Simulation summary

When gaseous Si(iPr)Cl3 (name: trichloro(isopropyl)silane) is calculated with r²SCAN-D4//ωB97X-D3(BJ) (remark: this method's mean absolute error is over its lab check's limit), the adiabatic electron affinity (AEA) is 0.45 eV. When gaseous CF3CHCHCF2 is calculated with ωB97M-V//ωB97X-D3(BJ) (remark: not checked against measurements), the adiabatic electron affinity (AEA) is 1.54 eV. When gaseous NiCl(cod) (name: chloro(1,5-cyclooctadiene)nickel) is calculated with ωB97M-V//ωB97X-D3(BJ) (remark: not checked against measurements), the adiabatic electron affinity EA_ad (anion undergoes rearrangement) is 0.60 eV. We ran PBE0-D3(BJ)//ωB97X-D3(BJ) on gaseous C2H3Cl (name: chloroethylene) (remark: not checked against measurements; the ion is at best metastable) and found that its EA_ad (anion is a loosely bound fragment complex) is -0.13 eV. We ran ωB97M-V//ωB97X-D3(BJ) on gaseous SiH2F2 (name: difluorosilane) (remark: the ion is at best metastable) and found that its adiabatic electron affinity (AEA) is -0.83 eV. When gaseous BMe(NH2) (name: amido(methyl)boron) is calculated with ωB97M-V//ωB97X-D3(BJ) (remark: not checked against measurements; more diffuse functions might bind the anion more), the adiabatic electron affinity (AEA) is 0.01 eV and the E(neutral) − E(anion) at the anion's equilibrium geometry is 0.19 eV. We ran ωB97M-V//ωB97X-D3(BJ) on gaseous Ru(C6H6) (name: (benzene)ruthenium) (remark: not checked against measurements; unsure, as CCSD(T) disagrees) and found that its adiabatic electron affinity (AEA) is 0.26 eV. When gaseous SiCpF3 (name: (cyclopentadienyl)trifluorosilane) is calculated with r²SCAN-D4//ωB97X-D3(BJ) (remark: not checked against measurements; the ion is at best metastable), the adiabatic electron affinity (AEA) is -0.08 eV and the E(neutral) − E(anion) at the anion's equilibrium geometry is 2.18 eV. When gaseous SeF6 (name: selenium hexafluoride) is calculated with r²SCAN-D4//ωB97X-D3(BJ) (remark: this method's mean absolute error is over its lab check's limit), the adiabatic electron affinity (AEA) is 3.55 eV. We ran r²SCAN-D4//ωB97X-D3(BJ) on gaseous Hf(NMe2)3(OiPr) (name: tris(dimethylamido)(isopropoxo)hafnium) (remark: not checked against measurements; the ion is at best metastable) and found that its adiabatic electron affinity (AEA) is -0.51 eV and its E(neutral) − E(anion) at the anion's equilibrium geometry is 0.57 eV. We ran CCSD(T)//ωB97X-D3(BJ) on gaseous CH2FCH=CH2 (name: 3-fluoropropene) (remark: not checked against measurements; the ion is at best metastable) and found that its EA_ad (anion is a loosely bound fragment complex) is -0.20 eV and its vertical detachment energy of the anion (weakly bound fragments) is 3.40 eV. We ran B2GP-PLYP-D3(BJ)//ωB97X-D3(BJ) on gaseous Ti(NH2)3 (name: triamidotitanium) (remark: not checked against measurements; a ground state's spin is unsure; more diffuse functions might bind the anion more; the ion is at best metastable) and found that its adiabatic electron affinity (AEA) is -0.22 eV and its E(neutral) − E(anion) at the anion's equilibrium geometry is 0.09 eV. We ran ωB97M-V//ωB97X-D3(BJ) on gaseous ZrCl3(CO) (name: carbonyltrichlorozirconium) (remark: not checked against measurements) and found that its adiabatic electron affinity (AEA) is 2.40 eV. We ran ωB97M-V//ωB97X-D3(BJ) on gaseous RhH(OAc) (name: (acetato)hydridorhodium) (remark: not checked against measurements) and found that its adiabatic electron affinity (AEA) is 1.75 eV. When gaseous CoI(CO)2 (name: dicarbonyliodocobalt) is calculated with ωB97M-V//ωB97X-D3(BJ) (remark: not checked against measurements; unsure, as CCSD(T) disagrees; spin-contaminated), the adiabatic electron affinity (AEA) is 1.64 eV. We ran CCSD(T)//ωB97X-D3(BJ) on gaseous InF3(CO) (name: carbonyltrifluoroindium) (remark: not checked against measurements; the ion is at best metastable) and found that its adiabatic electron affinity (AEA) is 1.86 eV and its E(neutral) − E(anion) at the anion's equilibrium geometry is 3.01 eV. When gaseous AlMe(OPh) (name: methyl(phenoxo)aluminium) is calculated with ωB97M-V//ωB97X-D3(BJ) (remark: not checked against measurements), the adiabatic electron affinity (AEA) is 1.52 eV. We ran ωB97M-V//ωB97X-D3(BJ) on gaseous HONH (remark: not checked against measurements) and found that its adiabatic electron affinity (AEA) is 0.01 eV. When gaseous C2HF (name: fluoroacetylene) is calculated with PBE0-D3(BJ)//ωB97X-D3(BJ) (remark: this method's mean absolute error is over its lab check's limit; the ion is at best metastable), the adiabatic electron affinity (AEA) is -0.17 eV. When gaseous Ge(dmap) (name: (1-dimethylamino-2-propoxo)germanium) is calculated with ωB97M-V//ωB97X-D3(BJ) (remark: not checked against measurements), the adiabatic electron affinity EA_ad (anion undergoes rearrangement) is 0.02 eV. When gaseous CH3Si(O)(CH3)OSi(CH3)3 is calculated with ωB97M-V//ωB97X-D3(BJ) (remark: not checked against measurements), the adiabatic electron affinity (AEA) is 3.26 eV. When gaseous SeCl (name: selenium monochloride) is calculated with r²SCAN-D4//ωB97X-D3(BJ) (remark: this method's mean absolute error is over its lab check's limit), the adiabatic electron affinity (AEA) is 2.33 eV. When gaseous Si(iBu)F2 (name: difluoro(isobutyl)silicon) is calculated with ωB97M-V//ωB97X-D3(BJ), the adiabatic electron affinity (AEA) is 1.79 eV. When gaseous GeH2MeCl (name: chloro(methyl)germane) is calculated with r²SCAN-D4//ωB97X-D3(BJ) (remark: not checked against measurements; the ion is at best metastable; a dipole-bound anion wouldn't show in this basis), the adiabatic electron affinity (AEA) is 0.10 eV.